Calculated properties

At the r2SCAN+rVV10 level, lanthanum-doped ZrO2 in the polar Pca2_1 phase, La on 6.25% of cation sites with compensating V_O on 1.56% of O sites (ε_biax = +1%, (001) film, one Zr30La2O63 SQS, monodomain, axes: 1 long, 3 along P (P = 0 in fluorite)) (remark: not checked against measurements) shows a piezoelectric constant e33 of -1.95 C/m², a piezoelectric constant e31 of -2.23 C/m², a piezoelectric constant e32 of -2.02 C/m², a piezoelectric constant e15 of -0.45 C/m² and a piezoelectric constant e24 of 0.59 C/m². According to transition-state theory with Eckart tunneling on r2SCAN-D4//ωB97X-D3(BJ), the gas-phase reaction CH3CH2SH + cyclo[CH2SiH2CH2SiH2] → CH3CH2SSiH2CH2SiH2CH3 (second reactant: a molecular model of a carbosilane ring of two Si; surface modeled: a low-k organosilicate) (remark: not checked against measurements) has a log10 of the rate constant in cm³ molecule⁻¹ s⁻¹ (100 °C, high-pressure limit) of -35.3, a log10 of the rate constant in cm³ molecule⁻¹ s⁻¹ (200 °C, high-pressure limit) of -31.1, a log10 of the rate constant in cm³ molecule⁻¹ s⁻¹ (300 °C, high-pressure limit) of -28.2 and a log10 of the rate constant in cm³ molecule⁻¹ s⁻¹ (400 °C, high-pressure limit) of -26.2. At the PBEsol on r2SCAN geometries level, the (0001) 1SSF(4,2) in silicon carbide (SiC) (P63mc) (6H, Zhdanov symbol counted toward the Si-face, out-of-plane strain ε_⊥ = +3% (tensile), enthalpy at the corresponding fixed stress) shows a step in an electron's potential energy across the fault (going towards the cation face) of 0.000 eV. At the r2SCAN meta-GGA level, an O atom (bonded to 2 In and 1 Zn; 3.43 Å from the defect) at interstitial H (charge -1; as H on metal; nearest metals Zn at 1.7 Å, Zn at 1.7 Å, Zn at 2.4 Å, Zn at 2.5 Å and Zn at 3.0 Å) in amorphous InGaZnO4 (cooled at 270 K/ps) (remark: not checked against measurements; a learned potential made the glass; usually not the lowest form at this charge; without the cell's charged background, about 0.2 eV higher per unit of positive charge; with the core hole its sign may differ) shows an initial-state O 1s binding-energy shift (relative to its element's mean in the defect-free film) of -0.46 eV and an initial-state O 1s binding-energy shift (relative to the same atom without the defect) of 0.04 eV. According to RPBE ΔSCF on r2SCAN+rVV10 geometries, a C atom (bonded to 2 N, and to Ru of the surface) of intact adsorbed 1,3-dimethylimidazol-2-ylidene on Ru(0001), with a full layer of H in fcc hollows (coverage 0.99 per nm²) (remark: not checked against measurements; at best metastable, as a reacted form is lower) has a core-level C 1s binding-energy shift (relative to C bonded to 2 N in gaseous IMe, after adding the adsorbate-free surface's work function) of 0.83 eV. At the harmonic transition-state theory on rev-vdW-DF2 level, the dissociation of adsorbed AlH(acac) into adsorbed AlH and adsorbed acac on Al/Sc-terminated Al3Sc(111) (acac: acetylacetonate) (remark: this method missed its lab check on barriers; DFT didn't follow the whole path) shows a log10 of the forward rate constant in s⁻¹ (200 °C) of 4.9, a log10 of the forward rate constant in s⁻¹ (300 °C) of 6.0, a log10 of the forward rate constant in s⁻¹ (400 °C) of 6.8 and a log10 of the backward rate constant in s⁻¹ (300 °C, per site at unit coverages) of 7.2. According to GGA-PBEsol, the anatase polymorph of TiO2 with substitution of 1 Ti by V and 1 O by N in every 8 formula units (lowest-energy configuration found, relaxed at zero stress, space group Cm, ideal anatase axes a ≤ b, single domain, clamped, 0 K) (remark: the same calculation in r2SCAN+rVV10 missed its lab check) has a lowest principal static permittivity of 29.0, a middle principal static permittivity of 56.5 and a highest principal static permittivity of 62.4. According to RPBE//r2SCAN+rVV10, the reaction H* + H* → H2(g) (recombinative desorption) at the two atoms of one dimer (Si-H and Si-H) on H-terminated Si(001)-(2×1) with a nearby top-layer Ga atom (one atom, nearest equivalent site not bonded to the reaction site) (Ga without H, 2.36 nm² supercell) (remark: not checked against measurements) has a reaction energy (to the separated products) of 1.79 eV, a reaction energy (to the adsorbed products, before desorption) of 1.80 eV and a desorption energy of the gaseous product of -0.01 eV. According to ωB97M-V//ωB97X-D3(BJ), the gas-phase dissociative ionization e⁻ + NiMe2 → NiMe + CH3⁺ + 2 e⁻ (remark: not checked against measurements; a ground state's spin is unsure) has a thermochemical threshold energy at 0 K of 11.55 eV. According to DD-PBE0 on HSE06 geometries, niobium at an interstitial site in diamond cubic silicon (charge +2, spin 3/2, about Td symmetry, nucleus: Si with 4 Si at 2.35 to 2.36 Å, 6.1 Å from the atom with the most spin, mean of 24 alike) (remark: sensitive to the k-mesh; the isotropic part lacks core polarization) has an isotropic ²⁹Si hyperfine coupling a of -1.48 MHz and an axial ²⁹Si hyperfine coupling b (A∥ = a + 2b) of -0.33 MHz. At the a collision-limit estimate on ωB97M(2)//PBE0-D3(BJ) level, the gas-phase reaction SiF3(NHEt) → SiF3 + NHEt (remark: not checked against measurements) shows a log10 of an upper bound on the high-pressure rate constant in s⁻¹ (200 °C) of -33.1, a log10 of an upper bound on the high-pressure rate constant in s⁻¹ (300 °C) of -24.0 and a log10 of an upper bound on the high-pressure rate constant in s⁻¹ (400 °C) of -17.6. At the CCSD(T)//ωB97X-D3(BJ) level, the gas-phase dissociative electron attachment e⁻ + ZrClI → ZrCl + I⁻ (remark: not checked against measurements; a ground state's spin is unsure) shows a thermochemical threshold energy at 0 K of 1.03 eV. According to PBEsol ΔSCF on r2SCAN geometries, hydrogen at an interstitial site next to fluorine replacing oxygen in cubic yttrium oxide (charge 0, atom: F with 4 Y at 2.34 to 2.55 Å and 4 O at 2.87 to 2.93 Å, part of the defect) (remark: such values missed their lab check, which had only other elements) has a core-level F 1s binding-energy shift (relative to F on O's site at charge +1) of -0.49 eV. At the rev-vdW-DF2 level, cyclo[CCH(O)CHCCHCH](ads) on W(110) shows a net Bader charge on the adsorbate of -2.33 e, a work function change on adsorption (one adsorbate per 1.14 nm²) of -0.47 eV and a highest harmonic wavenumber of the adsorbate of 3010 cm-1. According to rev-vdW-DF2//r2SCAN+rVV10, HfCl4 adsorbed on a full inhibitor layer of butylphosphonic acid (bound by BuPO3H2 + OH* → PC4H10O3* + H2O; 3.4 per nm²), less one molecule per cell, on amorphous SiO2 with 4.1×10¹⁴ OH/cm² (surface cell area 1.45 nm²) (remark: not checked against measurements; one patch of a glass that a learned potential made; the slab has a lower form) has a molecular adsorption energy (negative if bound) of -1.99 eV. According to B2GP-PLYP-D3(BJ)//ωB97X-D3(BJ), the gas-phase dissociative ionization e⁻ + RhCp(C2Me2)(CO) → Rh(C2Me2)(CO) + Cp⁺ + 2 e⁻ (C2Me2: 2-butyne) (remark: not checked against measurements) has a thermochemical threshold energy at 0 K of 11.96 eV.